DFT results

H interstitial near the SiO₂–Ge(001) interface, 0.4 Å into the amorphous SiO2 from interface 2, bonded to 1 O at charge +1, bonded to 1 O at charge -1 by HSE06 (remark: one site in one model; shallow levels aren't counted; includes a wider rearrangement of the stack; its rebonding leaves an atom further out short of a bond; the H stays a proton, with its electrons on the stack's own atoms; its depth differs with its charge) → stable charge with the Fermi level at the VBM of Ge 1 e, stable charge with the Fermi level at the CBM of Ge -1 e